Calculations on B on Mg's site next to Sc on Mg's site in MgO (Fm-3m) (charge +1, Cs symmetry, local vibrational mode: the 2nd highest of 3) with HSE06 at r2SCAN's lattice (remark: its lab check passed, but had no case like this) yield a ν_harm of 807 cm^-1.

Calculations on C_O–H_i in ferroelectric orthorhombic hafnium dioxide (charge +1, at a 3-fold site of O, C1 symmetry, local vibrational mode: the 3rd highest of 4, a bend or wag of H across its bond to C) with RPBE at r2SCAN's lattice yield a ν_harm of 873 cm^-1.

With HSE06 at r2SCAN's lattice, we obtain for C_O–Mg_Hf in HfZrO4 (hafnium zirconate) (Pc) (polar orthorhombic phase, Hf and Zr in alternate (001) planes, charge -1, at a 3-fold site of O, C1 symmetry, local vibrational mode: the only one, mainly a stretch of O-C) (remark: its lab check passed, but had no case like this) a ν_harm of 1056 cm^-1.

Calculations on the band of the Hf-Cl stretch of Cl bonded to Hf (mixed with the skeletal bend at Ge bonded to four O; the lower in wavenumber of 2 such; one mode per cell) at the reacting site after the step Ge-O-H* + HfCl4 → Ge-O-HfCl3* + HCl (earlier: GeCl4 binds at O-H and loses Cl as HCl, then H2O replaces the grafted group's Cl with OH, releasing HCl (three times)) on α-cristobalite SiO2(101) with a single-silanol density of 4.9 nm⁻² (1.6 nm² surface cell) with GGA-PBEsol (remark: such values missed their lab check in r2SCAN+rVV10; the product may have lower forms; less sure, as it couples to atoms that were held) yield a ν̃_harm of 308 cm^-1.

Calculations on the band of the C-H stretch of CH2 bonded to two Mo and N (the lower in wavenumber of 2 such; one mode per cell) at the reacting site after the step NMe2* → MeN=CH2* + H* (earlier: NMe2 is adsorbed alone) on Mo(110) with no preadsorbed species (1.1 nm² surface cell) with rev-vdW-DF2 (remark: such values missed their lab check in r2SCAN+rVV10; the product may have lower forms) yield a ν̃_harm of 2302 cm^-1.

Calculations on the band of the antisymmetric deformation of CH3 bonded to C (mixed with the antisymmetric deformation of CH3 bonded to O; 4 modes per cell) at the reacting site after the step Si-H* + Hf(MeCp)2Me(OMe) → Si-Hf(MeCp)2(OMe)* + CH4 on H-passivated Si(100)-2×1 surface made up of H–Si–Si–H dimers (1.2 nm² surface cell) with GGA-PBEsol (remark: the product may have lower forms) yield a mean harmonic wavenumber weighted by IR intensity of 1425 cm^-1.

With rev-vdW-DF2, we obtain for the band of the bend of OH bonded to Mo and two Zr (mixed with the bend of OH bonded to two Zr; the higher in wavenumber of 2 such; one mode per cell) at the reacting site after the step O-H* + MoO2Cl2 → O-MoO2Cl* + HCl on hydroxylated monoclinic ZrO2(001), with 7.5 bridging OH per nm² (1.1 nm² cell) (remark: such values missed their lab check in r2SCAN+rVV10; the product may have lower forms) a ν̃_harm of 758 cm^-1.

Calculations on C_S–C_S in tungstenite (tungsten(IV) sulfide) (P63/mmc) (2H polytype, at the measured lattice, charge -1, D3h symmetry, local vibrational mode: the 3rd highest of 5, shared by the defect's C and C) with HSE yield a ν_harm of 707 cm^-1.

With rev-vdW-DF2, we obtain for the band of the O-H stretch of OH bonded to Ga and In (one mode per cell) at the reacting site after the step O-HfCl3* + H2O → O-HfCl2(OH)* + HCl (earlier: HfCl4 binds at O-H and loses Cl as HCl) on amorphous InGaZnO4 surface with 6.9 OH groups per nm² (1.2 nm² surface cell) (remark: such values missed their lab check in r2SCAN+rVV10; one small patch, and a learned potential made the glass; other bonds also changed, which the equation doesn't show; the product may have lower forms) a ν̃_harm of 3596 cm^-1.

With r2SCAN+rVV10, we obtain for a gain peak (mostly the symmetric N-H stretch of weakly hydrogen-bonded NH2 bonded to Ga and Hf) in the infrared difference spectrum (after less before, reacting groups only, field normal to the surface, 20 cm-1 line width) of the step N-H* + HfCl4 → N-HfCl3* + HCl on GaN(10-10) slab with a single H adsorbed on every top-layer N and a single NH2 on every top-layer Ga (1.0 nm² surface cell) (remark: the product may have lower forms) a ν̃_harm of 3395 cm^-1.

With RPBE, we obtain for B_Ge–P_Ge in diamond-cubic germanium (Fd-3m) (at the measured lattice, charge 0, C3v symmetry, local vibrational mode: the highest of 4, 2-fold degenerate) a harmonic vibrational frequency (64-site supercell, single k-point) of 539 cm^-1.

Calculations on the band of the skeletal bend at C bonded to Ni, O and Ru (mixed with the skeletal bend at Ni bonded to three C and three Ru; the lower in wavenumber of 2 such; one mode per cell) at the reacting site after the step Ni(CO)4 → Ni(CO)3* + CO* on Ru(0001) with no preadsorbed species (1.0 nm² surface cell) with GGA-PBEsol (remark: such values missed their lab check in r2SCAN+rVV10; the product may have lower forms) yield a ν̃_harm of 313 cm^-1.